DFT results

compound	space group	system	theory	remark	result
Ta2VO7	Cc	-	r2SCAN+U+rVV10	-	formation energy from the elements -2.93 eV per atom
CrRuP	P-62m	-	DFT-r2SCAN	the magnetic order is undecided	magnetic moment per atom 0.35 μB per atom
AcSbS3	P21	no spin	r2SCAN+rVV10	-	volume 25.9 Å³ per atom
Y3Ni6N	Pm	-	DFT-r2SCAN	-	formation energy from the elements -0.59 eV per atom
Cs4Cd2GaVSe8	C2	-	DFT-r2SCAN	-	volume 35.9 Å³ per atom
GdIrO3	Pnma	-	DFT-r2SCAN	-	volume 11.7 Å³ per atom
ScTi4Mn2	I4/mmm	-	DFT-PBEsol	-	calculated E_g 0.00 eV
Ba2Ni3	P-3m1	-	DFT-r2SCAN	-	volume 27.8 Å³ per atom
Li3CoMnAlMo2O8	C222	-	r2SCAN+U	-	K_0 154 GPa
Rb2SrBeH6	Fm-3m	-	DFT-r2SCAN	-	mass per unit volume 3.14 g cm⁻³; signed distance to the hull of all other phases (positive above) 248 meV per atom; cohesive energy 2.32 eV per atom
InMoO3	P-1	-	the learned potential PET-MAD, at its own relaxed structure and not DFT's	-	MLIP-relaxed volume 11.97 Å³ per atom; formation energy ΔE_f with structures relaxed and evaluated by a machine-learned interatomic potential -1.667 eV per atom; machine-learned force field energy above the hull of competing phases at MLFF-optimised geometries 218 meV per atom
ZnWSiN4	Pna21	-	DFT-r2SCAN	-	magnetic moment per atom 0.00 μB per atom
CaMgCoSnS4	P21/m	-	DFT-r2SCAN	-	mass per unit volume 3.40 g cm⁻³; signed distance to the hull of all other phases (positive above) 97 meV per atom; cohesive energy 4.14 eV per atom
ZnGa2GeAs4	I-42m	-	DFT-r2SCAN	-	mass per unit volume 5.29 g cm⁻³; signed distance to the hull of all other phases (positive above) 1 meV per atom; cohesive energy 3.15 eV per atom
Cr2MoO6	Pbcn	-	r2SCAN+U	-	K_0 184 GPa
YCF7	P21	-	r2SCAN+rVV10	-	volume 12.6 Å³ per atom